Simulation summary

1. AlFI3(ads) on Al3Ta(110) with Al termination: rev-vdW-DF2 (remark: this method missed its lab check; an adsorbate has partly split; some starts fell apart, so it may be short-lived) formation energy w.r.t. Al(s) + HF(g) + HI(g) + H2(g) -6.66 eV
2. nitrogen substituting for oxygen in amorphous indium gallium zinc oxide (In:Ga:Zn = 3:1:1), charge -1, as a nitride ion, with N bonded to Zn at 1.87 Å, Zn at 1.92 Å, In at 2.08 Å, Zn at 2.11 Å: r2SCAN (remark: a learned potential made the glass; in a larger cell the conduction band may take its electrons) highest harmonic frequency from a partial Hessian of the defect atoms only 667 cm-1, Bader charge of that N -1.50 e